{"compound": "WReO6", "system": "sheet, -1% biaxial strain in its plane", "method": "DFT-PBEsol", "calculated bandgap [eV]": 0.00}
{"compound": "trigonal ordered Mg0.5Zn0.5O", "space_group": "#156", "system": "uniaxial strain ∥ [0001]: +1.6%", "method": "PBE+D3", "calculated bandgap [eV]": 1.67, "experiment": "Mg0.5Zn0.5O (alloy): band gap 4.5 eV (film, metastable solid solution)"}
{"compound": "cubic Sn2Sr", "space_group": "#212", "method": "DFT-PBE", "calculated bandgap [eV]": 0.00}
{"compound": "Cu2FCl", "space_group": "P4/mmm", "system": "at 8 GPa", "method": "AM05", "calculated bandgap [eV]": 0.00}
{"compound": "beta-pyrochlore Os2RbO6", "method": "RPBE", "calculated bandgap [eV]": 0.00, "experiment": "band gap 0 eV (a metal, no gap)"}
{"compound": "rhombohedral Ga2Cs2SO3", "space_group": "#166", "method": "DFT-PBE", "calculated bandgap [eV]": 1.89}
{"compound": "trigonal NbTa4HfC6", "space_group": "#156", "method": "optB88-vdW", "calculated bandgap [eV]": 0.00}
{"compound": "tungsten(IV) sulfide (WS2)", "system": "isolated sheet, biaxially strained in plane by +0.75%", "method": "DFT-HSE06", "calculated bandgap [eV]": 2.35}